Crystal; Functional; Result
film of MgAg(111) on Sr2NBr(0001); r2SCAN+rVV10; "shortest nearest-neighbor distance across the interface 2.61 Å; interfacial dipole energy -0.38 eV"
film of Ru2Si on Si(111), with interfacial Be; r²SCAN; interfacial energy 0.18 J m⁻²